{"compound": "step-and-terrace 4H-SiC(0001) surface, H-covered, with a step height of one bilayer", "system": "reaction SiH3(g) + H* → SiH4(g) (abstraction by a radical) at a surface C atom at a step's edge, 2.62 nm² cell", "method": "r2SCAN+rVV10", "d(Si–H) at the TS (bond formed) [angstrom]": 1.63, "R(C-H) in the transition-state geometry, bond broken [angstrom]": 1.57, "minimum possible magnitude of the imaginary frequency at the saddle point [1/cm]": 900}
{"compound": "β-Si3N4(0001) with 6.0 OH/nm² and 6.0 NH/nm²", "system": "reaction C3H9Si* + H2 → C3H10Si + H* at a full inhibitor layer of (dimethylamino)trimethylsilane (bound by SiMe3(NMe2) + H* → SiC3H9* + C2H7N; 2.0 per nm²), 1.50 nm² cell", "method": "r2SCAN+rVV10", "remark": "the slab has a lower form", "dTS(Si–H) of the bond formed in the reaction [angstrom]": 1.73, "dTS(H–O) of the bond formed in the reaction [angstrom]": 1.34, "H-H separation in the transition state, bond broken in the reaction [angstrom]": 0.91, "Si–O separation at the saddle point for the bond that breaks [angstrom]": 2.10, "lower bound on the saddle-point imaginary frequency [1/cm]": 926, "zero-point energy correction to the transition-state energy relative to the separated reactants [eV]": 0.11}
{"compound": "otherwise hydrogen-covered silicon (001)-(2×1) surface with SB steps in the nonrebonded configuration", "system": "reaction Si2H5* + H* → SiH2* + SiH4(g) (elimination from an adsorbed fragment; the group's SiH3 leaves with the other site's H) at two neighbouring atoms of a step's edge (Si-Si2H5 and Si-H), 4.73 nm² cell", "method": "r2SCAN+rVV10", "d(Si–H) at the TS (bond formed) [angstrom]": 1.65, "transition-state interatomic distance of the Si–Si bond broken in the reaction [angstrom]": 2.67, "R(Si-H) in the transition-state geometry, bond broken [angstrom]": 2.32, "minimum possible magnitude of the imaginary frequency at the saddle point [1/cm]": 652}
{"compound": "α-cristobalite SiO2(101) with 4.9 single silanols per nm²", "system": "reaction O-SiMe2(NMe2)* → O-SiHMe2* + MeN=CH2 (β-hydride elimination; following O-H* + SiMe2(NMe2)2 → O-SiMe2(NMe2)* + HNMe2; the grafted Si is bonded to one O of the surface), 1.63 nm² cell", "method": "r2SCAN+rVV10", "d(Si–H) at the TS (bond formed) [angstrom]": 1.70, "R(C-H) in the transition-state geometry, bond broken [angstrom]": 1.98, "R(Si-N) in the transition-state geometry, bond broken [angstrom]": 1.84, "minimum possible magnitude of the imaginary frequency at the saddle point [1/cm]": 615}
{"compound": "H-covered InP(001)-2×2", "system": "reaction Si2H6(g) + H* → SiH3* + SiH4(g) (exchange with a surface group; the molecule's Si atom bonds to the surface group's H atom, and the rest of the molecule stays on the surface) at a surface P atom, one H on each dimer, 1.39 nm² cell", "method": "r2SCAN+rVV10", "TS bond length of the new Si-H bond [angstrom]": 1.75, "Si-Si distance at the transition state (a bond that the reaction breaks) [Å]": 2.75, "saddle-point distance R(P···H) of the bond broken in the reaction [angstrom]": 1.79, "lower limit on νi of the TS imaginary mode [1/cm]": 747}